DFT results

oxygen vacancy with an added hydrogen atom near the interface of monoclinic HfO$_{2}$(001) deposited on amorphous SiO$_{2}$, distance from interface 1 into the amorphous SiO$_{2}$: 2.0 Å by TASK (remark: one site in one model; a metastable level in HSE06; includes a wider rearrangement of the stack; the same calculation in HSE06 missed its lab check) -> E$_{t}$ − E$_{V}$ (+1/0, m-HfO$_{2}$) 5.45 eV, E$_{t}$ − E$_{V}$ (0/-1, m-HfO$_{2}$) 3.71 eV